First-principles data

formula; system; theory; remark; result
HfO2(-111) (monoclinic, hydroxylated, terminal OH 2.3/nm², bridging OH 2.3/nm²); reaction O-H* + Hf(NEtMe)4 → O-Hf(NEtMe)3* + HNEtMe (Hf(NEtMe)4 = tetrakis(ethylmethylamido)hafnium), 1.31 nm² cell, gas at 10 Pa; transition-state theory on ωB97M-V//r2SCAN+rVV10; r2SCAN+rVV10 missed its lab check on sticking probabilities; "log10 of the net rate per site in s⁻¹, ignoring competing reactions (150 °C) 4.1; log10 of the net rate per site in s⁻¹, ignoring competing reactions (250 °C) 4.1; log10 of the net rate per site in s⁻¹, ignoring competing reactions (350 °C) 4.0; log10 of the net rate per site in s⁻¹, ignoring competing reactions (450 °C) 4.0"
bare W(110); "reaction [C6H6N]* + WOCl4 → Cl* + [C6H6N]WOCl3* at a full inhibitor layer of aniline (bound by aniline → C6H6N* + ½ H2; 2.7 per nm²), 1.48 nm² cell, gas at 10 Pa"; transition-state theory on optB88-vdW//r2SCAN+rVV10; "not checked against measurements; each molecule is taken to wait as the bound ion; the adsorbed precursor is ionized, so this holds only at about one per cell; the product can fall back, so it assumes a further step that takes 1 s; with estimated vibrations"; "log10 of the net rate per site in s⁻¹, ignoring competing reactions (250 °C) -5.0; log10 of the net rate per site in s⁻¹, ignoring competing reactions (400 °C) -4.3; log10 of the net rate per site in s⁻¹, ignoring competing reactions (550 °C) -5.6"
dried a-SiO2 with strained, exposed Si sites and 1.4 free OH/nm²; "reaction O-[C3H9Si]* + HfCl4 → O-HfCl3* + [C3H9Si]Cl at a full inhibitor layer of (dimethylamino)trimethylsilane (bound by SiMe3(NMe2) → SiC3H9* + C2H6N*; 0.7 per nm²), 1.45 nm² cell, gas at 10 Pa"; transition-state theory on ωB97M-V//r2SCAN+rVV10; "not checked against measurements; one patch of a glass that a learned potential made; the slab has a lower form; with estimated vibrations"; "log10 of the net rate per site in s⁻¹, ignoring competing reactions (150 °C) -14.6; log10 of the net rate per site in s⁻¹, ignoring competing reactions (250 °C) -12.1; log10 of the net rate per site in s⁻¹, ignoring competing reactions (350 °C) -10.3"
bare TiN(100); "reaction CCTBA → Co2(CO)6* + C6H10* (CCTBA = dicobalt hexacarbonyl tert-butylacetylene) at a full inhibitor layer of butanethiol (bound by BuSH → C4H9S* + ½ H2; 5.6 per nm²), 1.78 nm² cell, gas at 10 Pa"; transition-state theory on r2SCAN+rVV10; "not checked against measurements; a structure isn't fully relaxed; a surface atom is drawn up, over an unknown barrier; from a constrained structure, not a true saddle; its electronic state is in doubt; the final products' energy is unknown; the reference layer relaxed to a lower form; with estimated vibrations"; "log10 of the net rate per site in s⁻¹, ignoring competing reactions (150 °C) -78.3; log10 of the net rate per site in s⁻¹, ignoring competing reactions (250 °C) -63.7; log10 of the net rate per site in s⁻¹, ignoring competing reactions (350 °C) -53.8"
bare Ru(0001); "reaction [C3H4F3S]* + HfCl4 → Cl* + [C3H4F3S]HfCl3 at a full inhibitor layer of CF3C2H4SH (bound by CF3C2H4SH → C3H4SF3* + ½ H2; 5.7 per nm²), less one molecule per cell,, 1.57 nm² cell, gas at 10 Pa"; transition-state theory on rev-vdW-DF2//r2SCAN+rVV10; "not checked against measurements; from a constrained structure, not a true saddle; the products lie above the transition state; the reference layer relaxed to a lower form; the separated products may be too high; the top may be a constrained point on the way into the layer; with estimated vibrations"; "log10 of the net rate per site in s⁻¹, ignoring competing reactions (150 °C) -7.6; log10 of the net rate per site in s⁻¹, ignoring competing reactions (250 °C) -6.2; log10 of the net rate per site in s⁻¹, ignoring competing reactions (350 °C) -5.2"
Mo (110), bare; "reaction MoF6 → MoF4* + F* + F* at a full inhibitor layer of butylphosphonic acid (bound by BuPO3H2 → PC4H10O3* + ½ H2; 5.9 per nm²), 1.54 nm² cell, gas at 10 Pa"; transition-state theory on rev-vdW-DF2//r2SCAN+rVV10; "not checked against measurements; a higher saddle may lie on the way; an inhibitor lifts off the surface, over an unknown barrier; each molecule is taken to wait as the bound ion; from a constrained structure, not a true saddle; includes a rearrangement of the surface; the adsorbed precursor is ionized, so this holds only at about one per cell; the inhibitors move aside, over an unknown barrier; the product can fall back, so it assumes a further step that takes 1 s; the top may be a constrained point on the way into the layer; with estimated vibrations"; "log10 of the net rate per site in s⁻¹, ignoring competing reactions (250 °C) -33.5; log10 of the net rate per site in s⁻¹, ignoring competing reactions (400 °C) -28.6; log10 of the net rate per site in s⁻¹, ignoring competing reactions (550 °C) -25.6"
amorphous Al2O3 with 7.2 OH per 100 Å² of surface; "reaction C6H15Si* + H2 → C6H16Si + H* at a full inhibitor layer of butyl(dimethylamino)dimethylsilane (bound by SiMe2(nBu)(NMe2) + H* → SiC6H15* + C2H7N; 2.7 per nm²), 1.11 nm² cell, gas at 10 Pa"; transition-state theory on optB88-vdW//r2SCAN+rVV10; "r2SCAN+rVV10 missed its lab check on layers' densities and losses; one patch of a glass that a learned potential made; the slab has a lower form; with estimated vibrations"; "log10 of the net rate per site in s⁻¹, ignoring competing reactions (150 °C) -25.4; log10 of the net rate per site in s⁻¹, ignoring competing reactions (250 °C) -20.1; log10 of the net rate per site in s⁻¹, ignoring competing reactions (350 °C) -16.5; log10 of the net rate per site in s⁻¹, ignoring competing reactions (450 °C) -13.8"
amorphous Si3N4, surface groups: 4.3 NH2/nm² + 4.3 NH/nm²; "reaction [C9H21NO3Si]H* + HfCl4 → [C9H21NO3Si]HfCl3* + HCl at a full inhibitor layer of (3-aminopropyl)triethoxysilane (bound by APTES → SiC9H22NO3* + H*; 1.7 per nm²), 1.16 nm² cell, gas at 10 Pa"; transition-state theory on optB88-vdW//r2SCAN+rVV10; "not checked against measurements; from a constrained structure, not a true saddle; its edge-sharing tetrahedra may be unusually reactive; one patch of a glass that a learned potential made; the products lie above the transition state; the reference layer relaxed to a lower form; the slab has a lower form; with estimated vibrations"; "log10 of the net rate per site in s⁻¹, ignoring competing reactions (150 °C) -6.4; log10 of the net rate per site in s⁻¹, ignoring competing reactions (250 °C) -2.5; log10 of the net rate per site in s⁻¹, ignoring competing reactions (350 °C) 0.0"
Cu (100), bare; "reaction Ru(tmm)(CO)3 → Ru(tmm)(CO)2* + CO* (Ru(tmm)(CO)3 = tricarbonyl(trimethylenemethane)ruthenium) at a full inhibitor layer of aniline (bound by aniline → C6H6N* + ½ H2; 3.9 per nm²), less one molecule per cell,, 1.01 nm² cell, gas at 10 Pa"; transition-state theory on optB88-vdW//r2SCAN+rVV10; "not checked against measurements; from a constrained structure, not a true saddle; the inhibitors move aside, over an unknown barrier; the product can fall back, so it assumes a further step that takes 1 s; the top may be a constrained point on the way into the layer; with estimated vibrations"; "log10 of the net rate per site in s⁻¹, ignoring competing reactions (150 °C) -11.8; log10 of the net rate per site in s⁻¹, ignoring competing reactions (250 °C) -12.1; log10 of the net rate per site in s⁻¹, ignoring competing reactions (350 °C) -12.2"
clean TiSi2(001) with the C54 structure; "reaction MoCl5 → MoCl4* + Cl* at a full inhibitor layer of aniline (bound by aniline → C6H6N* + H*; 4.5 per nm²), 1.57 nm² cell, gas at 10 Pa"; transition-state theory on optB88-vdW//r2SCAN+rVV10; "not checked against measurements; from a constrained structure, not a true saddle; its electronic state is in doubt; other bonds change too; the adsorbed precursor is ionized, so this holds only at about one per cell; the inhibitors move aside, over an unknown barrier; the product can fall back, so it assumes a further step that takes 1 s; the slab has a lower form; the top may be a constrained point on the way into the layer; with estimated vibrations"; "log10 of the net rate per site in s⁻¹, ignoring competing reactions (250 °C) -18.8; log10 of the net rate per site in s⁻¹, ignoring competing reactions (400 °C) -15.2"
AlN(0001), with NH2 on three in four of the top Al atoms and NH3 on the rest, carrying the product of Mo(cht)(CO)3 → Mo(cht)(CO)2* + CO; reaction Mo(cht)(CO)2* + H2 → MoH(CO)2(cht·H)* (and then MoC9H10O2 leaves to the gas), 1.00 nm² cell, gas at 10 Pa; transition-state theory on HSE06-D3(BJ)//r2SCAN+rVV10; "not checked against measurements; an upper limit; the polar slab has an unscreened field"; "log10 of the net rate per site in s⁻¹, ignoring competing reactions (150 °C) -14.6; log10 of the net rate per site in s⁻¹, ignoring competing reactions (250 °C) -11.1; log10 of the net rate per site in s⁻¹, ignoring competing reactions (350 °C) -8.7; log10 of the net rate per site in s⁻¹, ignoring competing reactions (450 °C) -7.0"
bare Pt(111); "reaction [C2H3O2]* + MoO2Cl2 → Cl* + [C2H3O2]MoO2Cl* at a full inhibitor layer of acetic acid (bound by AcOH → C2H3O2* + ½ H2; 7.2 per nm²), 1.67 nm² cell, gas at 10 Pa"; transition-state theory on r2SCAN+rVV10; "not checked against measurements; a product has no bond to the surface, and might desorb; the product can fall back, so it assumes a further step that takes 1 s; with estimated vibrations"; "log10 of the net rate per site in s⁻¹, ignoring competing reactions (250 °C) -10.5; log10 of the net rate per site in s⁻¹, ignoring competing reactions (400 °C) -10.7; log10 of the net rate per site in s⁻¹, ignoring competing reactions (550 °C) -11.1"
Co (0001), bare; "reaction RuCpEt(CO)2 → C9H9O2Ru* + H* (by C-H scission; RuCpEt(CO)2 = dicarbonyl(cyclopentadienyl)(ethyl)ruthenium), 0.84 nm² cell, gas at 10 Pa"; transition-state theory on r2SCAN+rVV10; "this method missed its lab check on sticking probabilities; assumes that the H is carried off; with estimated vibrations"; "log10 of the net rate per site in s⁻¹, ignoring competing reactions (150 °C) 4.2; log10 of the net rate per site in s⁻¹, ignoring competing reactions (250 °C) 4.2; log10 of the net rate per site in s⁻¹, ignoring competing reactions (350 °C) 4.1; log10 of the net rate per site in s⁻¹, ignoring competing reactions (450 °C) 4.1"
Rh (111), bare; "reaction [C4H9S]* + MoO2Cl2 → Cl* + [C4H9S]MoO2Cl at a full inhibitor layer of butanethiol (bound by BuSH → C4H9S* + ½ H2; 7.0 per nm²), less one molecule per cell,, 0.99 nm² cell, gas at 10 Pa"; transition-state theory on rev-vdW-DF2//r2SCAN+rVV10; "not checked against measurements; from a constrained structure, not a true saddle; its electronic state is in doubt; r2SCAN+rVV10's magnetism here may be an artefact; the reference layer relaxed to a lower form; the separated products may be too high; the top may be a constrained point on the way into the layer; with estimated vibrations"; "log10 of the net rate per site in s⁻¹, ignoring competing reactions (250 °C) -13.4; log10 of the net rate per site in s⁻¹, ignoring competing reactions (400 °C) -10.4; log10 of the net rate per site in s⁻¹, ignoring competing reactions (550 °C) -8.5"
disordered RuO2 layer on Ru(0001), with 3.8 OH per nm² (a model of ruthenium's native oxide); "reaction O-[C4H12NSi]* + Ru(EtCp)2 → O-Ru(EtCp)* + [C4H12NSi]EtCp (Ru(EtCp)2 = bis(ethylcyclopentadienyl)ruthenium) at a full inhibitor layer of bis(dimethylamino)dimethylsilane (bound by SiMe2(NMe2)2 + H* → SiC4H12N* + C2H7N; 1.9 per nm²), 1.57 nm² cell, gas at 10 Pa"; transition-state theory on r2SCAN+rVV10; "not checked against measurements; from a constrained structure, not a true saddle; one patch of a glass that a learned potential made; the final products' energy is unknown; with estimated vibrations"; "log10 of the net rate per site in s⁻¹, ignoring competing reactions (150 °C) -54.2; log10 of the net rate per site in s⁻¹, ignoring competing reactions (250 °C) -44.0; log10 of the net rate per site in s⁻¹, ignoring competing reactions (350 °C) -37.0"
a-MoO3 surface (4.1 OH nm⁻²) representing the native oxide of molybdenum; "reaction O-H* + Ru(tmm)(CO)3 → O-Ru(CO)3(tmm·H)* (Ru(tmm)(CO)3 = tricarbonyl(trimethylenemethane)ruthenium) at a full inhibitor layer of aniline (bound by aniline + OH* → C6H6N* + H2O; 2.7 per nm²), 1.46 nm² cell, gas at 10 Pa"; transition-state theory on HSE06-D3(BJ)//r2SCAN+rVV10; "not checked against measurements; a structure isn't fully relaxed; a surface atom is drawn up, over an unknown barrier; from a constrained structure, not a true saddle; one patch of a glass that a learned potential made; the product can fall back, so it assumes a further step that takes 1 s; with estimated vibrations"; "log10 of the net rate per site in s⁻¹, ignoring competing reactions (150 °C) -16.1; log10 of the net rate per site in s⁻¹, ignoring competing reactions (250 °C) -15.6; log10 of the net rate per site in s⁻¹, ignoring competing reactions (350 °C) -15.2"
silicon (100) surface, 2×1 dimer reconstruction, with one hydrogen atom on each dimer atom; reaction Si-H* + Hf(MeCp)2Me(OMe) → Si-OMe* + HfH(MeCp)2Me (Hf(MeCp)2Me(OMe) = methoxo(methyl)bis(methylcyclopentadienyl)hafnium), 1.18 nm² cell, gas at 10 Pa; transition-state theory on ωB97M-V//r2SCAN+rVV10; "r2SCAN+rVV10 missed its lab check on sticking probabilities; a higher saddle may lie on the way; an unconfirmed saddle; from a constrained structure, not a true saddle"; "log10 of the net rate per site in s⁻¹, ignoring competing reactions (150 °C) -11.2; log10 of the net rate per site in s⁻¹, ignoring competing reactions (250 °C) -9.8; log10 of the net rate per site in s⁻¹, ignoring competing reactions (350 °C) -8.7; log10 of the net rate per site in s⁻¹, ignoring competing reactions (450 °C) -8.0"
bare cubic-phase TaN(100) with a distortion; "reaction C2H3O2* → C2H3O* + O* at a full inhibitor layer of acetic acid (bound by AcOH → C2H3O2* + ½ H2; 5.2 per nm²), 1.54 nm² cell"; transition-state theory on optB88-vdW//r2SCAN+rVV10; "r2SCAN+rVV10 missed its lab check on layers' densities and losses; a structure isn't fully relaxed; faster ways of decomposing weren't searched; the ideal slab's distortion is peculiar to this cell; the product can fall back, so it assumes a further step that takes 1 s; the products may lie far above their lowest places; with estimated vibrations"; "log10 of the net rate per site in s⁻¹, ignoring competing reactions (150 °C) -17.5; log10 of the net rate per site in s⁻¹, ignoring competing reactions (250 °C) -14.2; log10 of the net rate per site in s⁻¹, ignoring competing reactions (350 °C) -11.9; log10 of the net rate per site in s⁻¹, ignoring competing reactions (450 °C) -10.2"
amorphous TiO2 with 4.1 OH per nm²; "reaction O-H* + TiCl4 → O-TiCl3* + HCl at a full inhibitor layer of (dimethylamino)trimethylsilane (bound by SiMe3(NMe2) + H* → SiC3H9* + C2H7N; 3.4 per nm²), less one molecule per cell,, 1.46 nm² cell, gas at 10 Pa"; transition-state theory on HSE06-D3(BJ)//r2SCAN+rVV10; "not checked against measurements; one patch of a glass that a learned potential made; with estimated vibrations"; "log10 of the net rate per site in s⁻¹, ignoring competing reactions (150 °C) 3.3; log10 of the net rate per site in s⁻¹, ignoring competing reactions (250 °C) 3.2; log10 of the net rate per site in s⁻¹, ignoring competing reactions (350 °C) 2.6"
(0001) facet of hexagonal La2O3 bearing 10.0 hydroxyl (OH) groups per square nanometer; "reaction O-H* + HfCl4 → O-HfCl3* + HCl at a full inhibitor layer of butanethiol (bound by BuSH + OH* → C4H9S* + H2O; 5.8 per nm²), less one molecule per cell,, 1.20 nm² cell, gas at 10 Pa"; transition-state theory on HSE06-D3(BJ)//r2SCAN+rVV10; "not checked against measurements; from a constrained structure, not a true saddle; the separated products may be too high; the slab has a lower form; the surface has many forms, and lower ones may exist; the true top may be higher; with estimated vibrations"; "log10 of the net rate per site in s⁻¹, ignoring competing reactions (150 °C) 3.3; log10 of the net rate per site in s⁻¹, ignoring competing reactions (250 °C) 2.6; log10 of the net rate per site in s⁻¹, ignoring competing reactions (350 °C) 2.2"